First-principles data

freestanding Hf0.5Zr0.5O2 membrane with (100) faces and 6 cation layers, derived from the antipolar orthorhombic Pbca polymorph, indexed with a = 10.0 Å, b = 5.2 Å, c = 5.1 Å, alternating Hf/Zr layers, coverage of 3 H2O per 27 Å² surface cell on each side; PBEsol on r²SCAN+rVV10 geometries (remark: not checked against measurements; some molecules are loosely bound and turn easily; sensitive to the arrangement of H); magnitude of the difference between its faces' vacuum levels 0.00 eV
freestanding Ga2O3 membrane with (001) faces and 3 cation layers, taken from the β polymorph (C2/m), indexed with a = 12.2 Å, b = 3.0 Å, c = 5.8 Å, no adsorbates; HSE06 on r²SCAN+rVV10 geometries (remark: not checked against measurements; it may have no barrier to the lower form; only metastable); magnitude of the difference between its faces' vacuum levels 0.43 eV
a free-standing (100) film of 6 cation layers cut from rutile (P42/mnm) SnO2, 2×1 cell, with 3 HF taken up on each face per 30 Å² cell; r²SCAN+rVV10 (remark: not checked against measurements; some molecules are loosely bound and turn easily; sensitive to the arrangement of H); magnitude of the difference between its faces' vacuum levels 0.00 eV; change in ionisation energy from the bare film (from the bulk band edge, mean of both faces) 0.42 eV
vacuum-separated HfO2 (100) slab containing 6 cation layers and constructed from the monoclinic structure (space group P21/c), top and bottom surfaces each with 1 × (3 O exchanged for 2 N) per 27 Å² cell; HSE06 on r²SCAN+rVV10 geometries (remark: not checked against measurements); magnitude of the difference between its faces' vacuum levels 0.00 eV
a free-standing (100) film of 8 cation layers cut from tetragonal (P42/nmc) ZrO2, indexed on a 3.6 × 3.6 × 5.2 Å cell, with 1 NH3 taken up on each face per 37 Å² cell; LDA on r²SCAN+rVV10 geometries (remark: not checked against measurements; it may have no barrier to the lower form; sensitive to the arrangement of H; only metastable); magnitude of the difference between its faces' vacuum levels 0.01 eV